Calculated properties

Ni7GaAs2 (I4/mmm), (118) surface
functional: PET-MAD
MLIP molecular adsorption energy of H2 (MLIP-relaxed structures): -0.58 eV